Computed values

porous organosilicate glass (SiCOH) with two methyl groups to three Si (modelled as Si27C18O45H54), one Cl2 molecule by rev-vdW-DF2 on r2SCAN+rVV10 geometries (remark: not checked against measurements; the glass is a bond-switching model; for the intact gas, which may also react with the glass; in some cells what the saddle joins is unconfirmed, or one of the path's saddles is unconfirmed, so the barrier may be too low, or the top is approximate, as no saddle converged, or a lower path may be missing, or the barrier is only a lower bound for its path) => overall permeation barrier along the optimal minimum-energy path (MEP) through the glass, referenced to the isolated gas species (5-cell median) -0.25 eV, 5-cell median of the bottleneck energy on the easiest diffusion path through the glass, relative to the most stable site 0.18 eV
hexagonal GaN, O interstitial defect (Oᵢ), total magnetic moment 1 μB for q = -1 and 0 μB for q = -2, metastable configuration at q = -2 by HISS (remark: one charge is never the lowest (negative U); this method missed its lab check) => (-1/-2) double acceptor level above the valence band 2.96 eV, (-1/-2) double acceptor level below the conduction band 1.10 eV
the reaction CH3Cl* → CH3* + Cl* on Si-terminated CoSi2(111) by optB88-vdW//rev-vdW-DF2 (remark: not checked against measurements) => reaction energy relative to isolated adsorbed species, without coadsorbate interactions -1.35 eV
TiSi2 (Fddd), Li migration by the vacancy mechanism, on Si's site, paired with a vacancy of Si, axes a < b < c, rich limits set by the pure elements or spontaneous vacancies, ignoring other compounds by optB86b-vdW on r2SCAN geometries (remark: the same calculation in r2SCAN missed its lab check; diffusion in real samples may be far faster) => E_a for diffusion, equilibrium c_v, Ti-rich 2.28 eV, E_a for diffusion, equilibrium c_v, Si-rich 3.10 eV
gaseous BBrI2, name: bromodiiodoborane by PBE0-D3(BJ)//ωB97X-D3(BJ) => VIE 9.20 eV
Si dangling bond back-bonded to two Si and one O near the interface of the HfO₂/SiO₂/Si(001) stack, 0.6 Å into the Si from interface 1, the upper (001) face of Si against SiO2, total charge 0, reaction: Si-H → H in one of that atom's back bonds by HSE06 (remark: one path at one site in one model; this method missed its lab check) => E_a,fwd 2.19 eV
amorphous In-Ga-Zn oxide (In:Ga:Zn = 4:2:3), In atom (neighbours O at 2.05, 2.16, 2.16, 2.21 and 2.38 Å; nearest metal Zn at 3.19 Å; 2.38 Å from the defect) at an O vacancy (charge +2; the missing O was bonded to 3 In and 1 Ga; nearest metals In at 2.0 Å, In at 2.4 Å, In at 2.7 Å, Ga at 2.9 Å and In at 3.2 Å) by r²SCAN (remark: not checked against measurements; a learned potential made the glass; without the cell's charged background, about 0.2 eV higher per unit of positive charge; with the core hole its sign may differ) => initial-state In 1s core-level shift (CLS) from the mean In binding energy in the defect-free film 0.57 eV, change in the atom's initial-state In 1s binding energy on introducing the defect 0.57 eV
hafnium on the indium site with added hydrogen near the interface of a-HfO₂ on a-In₂O₃, in the amorphous In₂O₃, 3.0 Å away from interface 1 by HSE06 (remark: one site in one model; includes a wider rearrangement of the stack; not checked against measurements) => H binding energy relative to interstitial H 4.9 Å into a-In₂O₃, positive if bound, E_F at the VBM of a-In₂O₃ 0.04 eV, binding energy (positive if bound) relative to interstitial H 4.9 Å into the amorphous In₂O₃, Fermi level at mid-gap of amorphous In₂O₃ 0.04 eV
glassy Sc₂O₃, reaction Sc-O + H2O → Sc-OH + H-O of one molecule with one Sc-O bond, at one 2.11 Å bond picked for a low transition state and for a low product, with the attacked Sc bonded to 6 O, and the leaving O to 4 Sc at angles of 101°, 104° and 113° to the bond, with the molecule beside it, before it reacts by r2SCAN+rVV10 (remark: a learned potential made the glass) => distance between the attacked Sc and the leaving O 2.10 angstrom, distance between the attacked Sc and the O of the molecule 2.18 angstrom, d(O_molecule–H_transferred) 1.05 angstrom, distance of the transferred hydrogen atom from the leaving oxygen atom 3.50 angstrom
zinc-blende GeSi, Co dopant on a Si site (Co_Si) by HSE06 (remark: this method missed its lab check on levels) => no-phonon line energy for electron trapping by the defect in charge state 0 0.73 eV
(111)-oriented Si slab terminated with one H per top atom and then given 0.9 F-for-H substitutions per nm², recoil ejection of SiF from the surface, SiF group with 3 Si–Si bonds to the solid and its Si at 1.63 Å below the outermost atom, launched as a whole along the outward normal, 1.15 nm² surface cell, T = 0 K by r2SCAN molecular dynamics (remark: not checked against measurements) => estimated kinetic energy of outward center-of-mass motion of escaped SiF for a recoil of 8.119 eV 0.44 eV, estimated kinetic energy of outward center-of-mass motion of escaped SiF for a recoil of 9.1 eV 1.52 eV
amorphous In-Ga-Zn oxide (In:Ga:Zn = 1:1:2), O atom (neighbours Zn at 1.95 Å (which has 4 O), In at 2.16 Å (5 O), In at 2.17 Å (5 O); 3.26 Å from the defect) at an O vacancy holding one H (charge 0; as H on metal; the missing O was bonded to 1 In, 1 Ga and 2 Zn; nearest metals In at 2.0 Å, In at 2.0 Å, Zn at 2.1 Å, Ga at 2.6 Å and Zn at 3.3 Å) by r²SCAN (remark: not checked against measurements; a learned potential made the glass; it may ionize in a larger cell; this form is never the stable one in HSE06) => one-third of the trace of the ¹⁷O hyperfine tensor -80.0 MHz, smallest-magnitude principal value of the ¹⁷O hyperfine tensor -72.0 MHz, ¹⁷O HFC tensor principal value of intermediate magnitude -72.0 MHz, largest-magnitude ¹⁷O A-tensor principal component -95.0 MHz